Simulation summary

Cs₃TaO₈ (I-42m) | Miller's rule for second-harmonic generation (r²SCAN's χ⁽²⁾, scaled to HSE06's gap) | maximum phase-matched d_eff at 1064 nm 0.00 pm/V